Crystal	Space group	Case	Theory	Lattice parameter along the a axis [Å]	Unit-cell edge length b [Å]	c [Å]	Density [g cm⁻³]	Average nearest-neighbor distance ⟨d$_{NN}$⟩ [Å]	Minimum first-shell distance around Si [Å]
GePt$_2$Si	#26	uniaxially strained by -0.75% along [100]	PBE	3.657	6.131	5.757	12.63	2.457	2.416